When Cs2PbCdBr3Cl3 [Pmmm] is calculated with PBEsol (remark: doubtful: the cell and its end members may not have kept one structure), the excess enthalpy over a mechanical mixture of P4/mmm Cs2PbCdBr6 and P4/mmm Cs2PbCdCl6 is -2.889 meV atom⁻¹.